Simulation summary

r²SCAN run on lanthanum lutetium rhodium boride (LaLuRh₆B₄) in P6/mmm finished: electronic DOS in a window of about ±0.4 eV centered on the Fermi energy = 0.346 states/eV per atom
LDA run on tungsten mononitride (WN) in P6₃mc, (10-10) facet, 5.0 Å film (remark: doubtful) finished: electronic DOS in a window of about ±0.4 eV centered on the Fermi energy = 0.788 states/eV per atom
PBEsol+D3(BJ) run on indium gallium telluride (InGaTe₂) in R-3m finished: electronic DOS in a window of about ±0.4 eV centered on the Fermi energy = 0.405 states/eV per atom
LDA run on zirconium titanium nitride (ZrTi₄N₅) in Immm, O_N center (site 1 of 3), 20% O finished: electronic DOS in a window of about ±0.4 eV centered on the Fermi energy = 0.487 states/eV per atom
vdW-DF-C09 run on TiCoSi in P31m, neutral Co vacancy, 27-atom cell finished: electronic DOS in a window of about ±0.4 eV centered on the Fermi energy = 0.699 states/eV per atom
revPBE run on HfZrC2 in R-3m, neutral Hf vacancy, 28-atom cell finished: electronic DOS in a window of about ±0.4 eV centered on the Fermi energy = 0.303 states/eV per atom
r²SCAN+SOC run on R8 germanium finished: electronic DOS in a window of about ±0.4 eV centered on the Fermi energy = 0.092 states/eV per atom
AM05 run on intermetallic Tc₂Al in I4/mmm, neutral Hᵢ center, 27-atom cell finished: electronic DOS in a window of about ±0.4 eV centered on the Fermi energy = 0.455 states/eV per atom